Bi4Te5S (R-3m) by rev-vdW-DF2 => total magnetic moment per atom 0.00 μ_B/atom
Al3AuNb2 (P4/mmm, no. 123) by r2SCAN => total magnetic moment per atom 0.00 μ_B/atom
wurtzite-stannite SnHgAg2Se4 by r2SCAN+rVV10 => total magnetic moment per atom 0.00 μ_B/atom
Sn2CdAs2 (R-3m, no. 166) by r2SCAN+rVV10 => total magnetic moment per atom 0.00 μ_B/atom
In2Sn3S7 (P21/m) by r2SCAN+rVV10 => total magnetic moment per atom 0.00 μ_B/atom
Ba3O2 (I41md) by r2SCAN+rVV10 => total magnetic moment per atom 0.00 μ_B/atom
KSn2 (P-3m1) by r2SCAN => total magnetic moment per atom 0.00 μ_B/atom
Al3Tc4 (I4/mmm, no. 139) by r2SCAN => total magnetic moment per atom 0.00 μ_B/atom
Sn3RhNb12 (Pmmm, no. 47) by r2SCAN => total magnetic moment per atom 0.00 μ_B/atom
CuIr2Sm2 (Immm, no. 71) by r2SCAN (remark: 4f moments left out) => total magnetic moment per atom 0.00 μ_B/atom
PrLa6Te8 (Fm-3m, no. 225) by r2SCAN+rVV10 (remark: 4f moments left out) => total magnetic moment per atom 0.00 μ_B/atom
PdNb2 (Fmmm, no. 69) by r2SCAN => total magnetic moment per atom 0.00 μ_B/atom
Sc3Ru2Au (P-3m1) by r2SCAN => total magnetic moment per atom 0.00 μ_B/atom
potassium heptafluoroprotactinate(V) (C2/c, no. 15) by r2SCAN => total magnetic moment per atom 0.00 μ_B/atom
InYSe3 (Cmc2_1, no. 36) by HSE06+D3 => total magnetic moment per atom 0.00 μ_B/atom
KCuZrS3 (Cmcm) by HSE06 => total magnetic moment per atom 0.00 μ_B/atom
HgAg2GeTe3Se (Cm, no. 8) by r2SCAN+rVV10 => total magnetic moment per atom 0.00 μ_B/atom
Ni12Y2As7 (P-6, no. 174) by r2SCAN => total magnetic moment per atom 0.00 μ_B/atom
CuGeON (Pmc2_1, no. 26) by r2SCAN+rVV10 => total magnetic moment per atom 0.00 μ_B/atom
Hf4BN2 (Cmcm, no. 63) by r2SCAN => total magnetic moment per atom 0.00 μ_B/atom
ordered Mg0.2Cd0.8O (I-4, no. 82) by r2SCAN+rVV10 => total magnetic moment per atom 0.00 μ_B/atom
ordered Ga0.75Al0.25Bi (P-43m, no. 215) by HSE06 => total magnetic moment per atom 0.00 μ_B/atom
Mg4CuIn (I422) by r2SCAN => total magnetic moment per atom 0.00 μ_B/atom
Ti3Cu4Ga4 (Immm) by r2SCAN => total magnetic moment per atom 0.00 μ_B/atom